Q: What does r²SCAN give for the (010) surface of WNbO4 (Cmmm) (3.5 Å film)?
A: The calculated band gap is 0.00 eV.

Task: estimate the r2SCAN+rVV10 result for In5GaAs2PSb3 (Pm, no. 6) (remark: doubtful: it includes the strain energy of another functional's geometry).
Answer: energy of mixing from In5GaAs3Sb3 and In5GaP3Sb3 in the Pm structure -1.478 meV/atom

Task: estimate the HSE06@PBE result for the (110) surface of Ca3BN3 (P4/mmm) (12.5 Å film).
Answer: electron affinity 1.73 eV

Q: What does MACE-MPA-0 (machine-learned potential) give for TaW2ZrSe5S3 (Pm) (remark: doubtful: it includes the strain energy of another functional's geometry)?
A: The energy of mixing from TaW2ZrS8 and TaW2ZrSe8 in the Pmm2 structure is 0.999 meV/atom.

Task: estimate the optB88-vdW result for ZnSb2(001) (Pa-3, no. 205) (16.4 Å film) (remark: doubtful: it includes the strain energy of another functional's geometry).
Answer: surface energy 0.34 J/m2

Q: What does PBEsol give for the (010) surface of Ti2HfCN2 (Imm2) (6.5 Å film)?
A: The work function is 3.08 eV.

Q: What does PBEsol give for WMoN(110) (I41md, no. 109) (4.5 Å film)?
A: The calculated band gap is 0.00 eV.

Task: estimate the PBE result for a Zr-for-Ti substitution in TiNbCN (R3m, no. 160) (1 in 7).
Answer: density of states within about 0.4 eV of the Fermi level 0.347 states/eV per atom

Q: What does PBEsol give for BaSeS3(100) (P21/m, no. 11) (16.3 Å film)?
A: The electron affinity is 3.71 eV.

Q: What does LDA give for 4H-SiC(10-10) (P63mc, no. 186) (10.7 Å film, hydrogen-capped) (remark: doubtful: it includes the strain energy of another functional's geometry)?
A: The surface energy relative to the bulk and H2 molecules is -0.154 J/m².

As measured, bulk InAs (zinc blende, F-43m) has a band gap of 0.36 eV.
Task: estimate the r²SCAN result for zinc-blende InAs(110) (F-43m, no. 216) (8.8 Å film).
Answer: calculated smallest direct gap 1.069 eV

Q: What does LDA give for the (0001) surface of Al2Cu (P-3m1) (18.7 Å film)?
A: The work function is 4.39 eV.

Task: estimate the PBEsol result for the (010) surface of TiMo2S4 (C2/m) (6.3 Å film).
Answer: density of states within about 0.2 eV of the Fermi level 0.814 states/eV per atom

Q: What does PBE give for NaCu4S2O2 (P3m1, no. 156)?
A: The density of states within about 0.4 eV of the Fermi level is 0.344 states/eV per atom.

Q: What does vdW-DF-C09 give for a neutral vacant As site (next to 1 Ga and 3 In) in CuPt-type In0.5Ga0.5As (28-atom cell, from the pure elements) (remark: doubtful: it includes the strain energy of another functional's geometry)?
A: The formation energy is 1.87 eV.

Q: What does PBEsol give for MgZnSSe (I212121)?
A: The energy of mixing from Zn2SSe and Mg2SSe in the P-4m2 structure is 10.49 meV/atom.